DFT results

* AuCuGa₂O₄ [P6̄m2], (112̄0)-oriented surface, terminated by AuCuGa2O4 over AuCuGa2O4, from the bulk band edges: DFT (r2SCAN) conduction band minimum below the vacuum level 4.08 eV
* F₃Y [P3̄c1], (101̄1)-oriented surface, terminated by F over half a plane of F, half a plane of F and Y, from the bulk band edges: hybrid DFT (HSE06) conduction band minimum below the vacuum level 0.61 eV
* O₆Sr₂TaY [I4/m], (110)-oriented surface, terminated by O over YTaO₂, from the bulk band edges: hybrid DFT (HSE06) conduction band minimum below the vacuum level 1.05 eV
* β-CaCr₂O₄, (001)-oriented surface, terminated by O over CaO, from the bulk band edges: hybrid DFT (HSE06) conduction band minimum below the vacuum level 1.75 eV
* CuKO₂ [Cmcm], (110)-oriented surface, terminated by K over 2 O, from the bulk band edges: hybrid DFT (HSE06) conduction band minimum below the vacuum level 2.04 eV
* ullmannite-type IrSbSe, (100)-oriented surface, terminated by SbSe over 2 Ir, from the bulk band edges: hybrid DFT (HSE06) conduction band minimum below the vacuum level 3.86 eV
* La₂Li₂O₁₀Ti₃ [I4/mmm], (103)-oriented surface, terminated by half a plane of TiO over O, from the bulk band edges: DFT (r2SCAN) conduction band minimum below the vacuum level 3.54 eV
* V2O5 [Pnma], (011) surface, ending in O over V, from the bulk band edges: hybrid DFT (HSE06) conduction band minimum below the vacuum level 6.01 eV; vs measured: V2O5 (Pmmn): electron affinity 6.46 eV
* BaTe [Pm-3m], (100) surface, ending in half a plane of Te over Ba, from the bulk band edges: r²SCAN+rVV10 conduction band minimum below the vacuum level 4.67 eV; vs measured: BaTe (cubic, Fm-3m): electron affinity 1.43 eV (298 K)
* B₂CoO₆Sr₂ [C2/m], (201̄)-oriented surface, terminated by O over B, from the bulk band edges: r²SCAN+U conduction band minimum below the vacuum level 2.15 eV
* BaO₆SrTi₂ [P4/mmm], (100)-oriented surface, terminated by BaSrO₂ over Ti₂O₄, from the bulk band edges: hybrid DFT (HSE06) conduction band minimum below the vacuum level 0.74 eV
* KO₆Se₂Y [Pnma], (001)-oriented surface, terminated by 2 O over Se and Y, from the bulk band edges: DFT (r2SCAN) conduction band minimum below the vacuum level 1.63 eV
* GaInO₃ [R3̄], (011̄2)-oriented surface, terminated by O over O and In, from the bulk band edges: hybrid DFT (HSE06) conduction band minimum below the vacuum level 4.01 eV
* Ba₂O₆SrW [C2/m], (111̄)-oriented surface, terminated by O over 2 Ba, from the bulk band edges: DFT (r2SCAN) conduction band minimum below the vacuum level 0.98 eV
* Na3As-type Li₃P, (0001)-oriented surface, terminated by Li over LiP, from the bulk band edges: hybrid DFT (HSE06) conduction band minimum below the vacuum level 2.00 eV
* B₆Ba₇O₁₈Zr [R3̄], (112̄0)-oriented surface, terminated by half a plane of Ba₂O₂ over Ba, from the bulk band edges: DFT (r2SCAN) conduction band minimum below the vacuum level -0.76 eV